DFT results

LAK on r2SCAN geometries predicts that an In atom (bonded to 5 O; to 6 O without the defect; 2.70 Å from the defect) at an O vacancy (charge 0; the missing O was bonded to 2 In and 1 Ga; nearest metals Ga at 1.8 Å, In at 1.8 Å, In at 2.7 Å, Ga at 2.9 Å and Zn at 3.3 Å) in amorphous InGaZnO4 of low density (5.53 g/cm³) (remark: such values missed their lab check, which had only other elements; a learned potential made the glass) has a ¹¹⁵In quadrupolar coupling constant C_Q of 233 MHz.